Calculated properties

rev-vdW-DF2 run on GaInSe2 [P63mc, hexagonal], biaxial ε_∥ = -0.5%, (0001) plane finished: volume = 27.2 A^3/atom